{"formula": "bare TiN(100) surface", "case": "surface Ti atom (bonded to 5 N, and to Al of the adsorbate; 0.1 Å below the adsorbate-free surface's top heavy atom) beside the adsorbed product of the step AlMe3 → AlMe2* + Me*, surface coverage 0.86 nm⁻²", "xc": "PBEsol ΔSCF on r²SCAN+rVV10 geometries", "remark": "its lab check passed, but had no case like this; the program warned about the relaxation's electronic state; its calibration, in a metal, may not carry over; the product may have lower forms", "BE(Ti 2p3/2) relative to the Fermi edge with single-line experimental calibration [eV]": 454.62}
{"formula": "gaseous B(NH2)(NHtBu)2", "case": "name: aminobis(tert-butylamino)borane", "xc": "B2GP-PLYP-D3(BJ)//ωB97X-D3(BJ)", "remark": "not checked against measurements", "adiabatic IP [eV]": 7.64}